Crystal, Symmetry, Case, Theory, Remark, Result
Sn at the Σ5 (310)[001] symmetric tilt grain boundary in fcc Ir, -, "occupying Ir lattice sites, 1.07 solutes per nm²", LAK + Landauer transport, the same calculation in r2SCAN missed its lab check on pure metals' clean boundaries; may not be converged, RA_doped − RA_clean 0.018 fΩ m²; AR 0.838 fΩ m²; mean probability of electron backscattering at the interface 62.8 %; conductance per area from the Landauer formula 0.7493 ×10¹⁵ S/m²
4H-SiC, "P6₃mc, hexagonal", "B-C pair (BSi–CSi), 4H polytype, charge 0, C1 symmetry, local vibrational mode: the 3rd highest of 5 found about its light atoms, mostly of atoms other than the defect's C and B, in a phonon gap", DFT-r2SCAN, further local modes may be missing, kinetic energy fraction of the mode localized on the larger contributor of the 2 C neighbors at 1.64 Å from the defect B 0.35; fraction of the mode's kinetic energy on a C atom 1.64 Å from the defect's B atom (smaller fraction of 2 such atoms) 0.12; mode KE fraction on one nearby C 0.06; kinetic energy fraction of the mode localized on a C neighbor at 1.65 Å from the defect B 0.04; fractional contribution of the defect's boron atom to the kinetic energy of the mode 0.04; modal kinetic energy fraction (one C at 1.68 Å from the defect C) 0.03
W(CO)₆ on bare h-La₂O₃(0001), -, "adsorbed as the whole molecule, 0.83 per square nanometre", HSE06-D3//r²SCAN+rVV10, not checked against measurements, "adsorption energy, defined as E(adsorbate/surface) − E(surface) − E(free adsorbate) -1.45 eV"
the aqueous cleavage of the Ge-Si bond of GeH(SiH3)2-SiH3 (a cluster model of SiGe) by acid hydrolysis with H3O⁺, -, "3 further explicit waters, etchant at 1 mol/L, direct path with no adduct", PBE0-D3(BJ)/SMD//B3LYP-D4, this method missed its lab check, "relative Gibbs energy of the pre-reactive complex (25 °C, separated reactants as zero) 33.6 kJ mol⁻¹; G_rel of the TS (Ge–O formation + Ge–Si scission + 2 H transfers, 25 °C, zero at isolated reactants) 203.9 kJ mol⁻¹; ΔG of the product complex vs. separated reactants (25 °C) 60.8 kJ mol⁻¹"
transition state for the gas-phase silylation reaction MoBr₄ + Si₂Cl₆ → Mo(SiCl₃)Br₃ + SiBrCl₃, -, along the triplet reaction coordinate, ωB97X-D3(BJ), -, bond-forming Si···Br distance 2.96 angstrom; Mayer bond index for the forming Si-Br bond 0.18
amorphous 1:2:1 indium-gallium-zinc oxide, -, "Zn atom (bonded to 4 O; 3.28 Å from the defect) at an O vacancy (charge +2; the missing O was bonded to 2 In, 1 Ga and 1 Zn; nearest metals Ga at 2.1 Å, In at 2.3 Å, Zn at 2.6 Å, In at 3.1 Å and Zn at 3.3 Å)", DFT-r2SCAN, "not checked against measurements; a learned potential made the glass; without the cell's charged background, about 0.2 eV higher per unit of positive charge; with the core hole its sign may differ", initial-state Zn 1s core-level shift (CLS) from the mean Zn binding energy in the defect-free film 0.48 eV; initial-state Zn 1s core-level binding energy shift relative to the same atom in the defect-free structure 0.00 eV
the reaction CH3CH(CH)O* → CH3CHCH* + O* on Si/Ti-terminated C54-TiSi2(131) (axes a < b < c), -, -, optB88-vdW//rev-vdW-DF2, the same calculation in rev-vdW-DF2 missed its lab check, transition-state energy relative to the adsorbed reactant 0.64 eV
bare (0001)-oriented β-Si₃N₄ surface, -, "Si atom (in SiH2; bonded to 2 H, and to N and Si of the surface) of reacted Si2H6 (split into SiH2 (on N and Si), H (on Si) and SiH3 (on N and Si)), surface coverage 0.67 nm⁻²", r²SCAN+rVV10, "the surface is metastable, as it has a lower form; other products may be lower", minimum Si–H bond length 1.48 angstrom; largest bond length d(Si–H) 1.49 angstrom; Si–N bond length to the surface 1.76 angstrom; d(Si–Si) to the surface 2.36 angstrom; vertical position with respect to the top non-H surface atom prior to adsorption 1.1 angstrom
gallium at the Σ13 (431)[1̄11] symmetric tilt boundary of body-centered cubic Mo, -, area per solute atom of 1.01 nm², DFT-PBEsol, only its sign in r2SCAN was checked against measurements, "free-surface minus interface segregation energy per solute atom (Rice-Wang, negative = embrittling), with the most stable site on either fracture surface -1.13 eV"
cubic GaSb, "F4̄3m, cubic", "substitutional Cd on the Ga site at the Sb-core 30° Shockley partial, Burgers vector 1/6⟨112⟩, line along ⟨110⟩, glide plane (111), core structure: glide set, with its core atoms paired along the line, one defect per 17.3 Å of line", DFT-r2SCAN, "this method missed its lab check in Si; includes the potential of a charged line, which depends on the cell", "Eb to the dislocation (q = -1, Eb > 0 attractive) 0.42 eV"
reaction NiCl₂ + (CH₃)₃CNH₂ → Ni((CH₃)₃CNH)Cl + HCl in the gas phase, -, -, ωB97M-V//ωB97X-D3(BJ), this method missed its lab check on transition metals' reaction enthalpies, "H(products) − H(reactants) at 298 K 61.3 kJ mol⁻¹; reaction Gibbs free energy (T = 100 °C, p = 1 bar) 63.1 kJ mol⁻¹; reaction Gibbs free energy (T = 200 °C, p = 1 bar) 63.8 kJ mol⁻¹; reaction Gibbs free energy (T = 300 °C, p = 1 bar) 64.5 kJ mol⁻¹; reaction Gibbs free energy (T = 400 °C, p = 1 bar) 65.1 kJ mol⁻¹"
aqueous-phase scission of the titanium–oxygen bond in Ti(OH)F₂-OTi(OH)₃ (a molecular model for TiO₂) by H₃PO₄, -, "3 added explicit waters, c(etchant) = 1 mol/L, via initial addition of the new group to the metal", r²SCAN-D4/SMD//B3LYP-D4, "this method missed its lab check; includes the metal's uptake of water; the metal may hold too few waters; forms with a further bridge, which can be much lower, were left out", "relative Gibbs energy of the pre-reactive complex (25 °C, separated reactants as zero) -31.0 kJ mol⁻¹; Gibbs free energy of the first transition state (Ti-O bond formation) relative to the separated reactants at 25 °C -20.7 kJ mol⁻¹; ΔG of the first intermediate (bond unbroken, new non-aqua ligand on the metal) vs. separated reactants at 25 °C -64.9 kJ mol⁻¹; ΔG‡(TS2) with respect to the separated reactants for Ti–O bond formation at 25 °C -41.7 kJ mol⁻¹; relative free energy of the bond-intact second intermediate bearing a new non-aqua ligand on the metal (25 °C, sum of isolated reactants set to zero) -61.0 kJ mol⁻¹; TS3 Gibbs energy vs. free reactants (2 H transfers, 25 °C) -13.9 kJ mol⁻¹"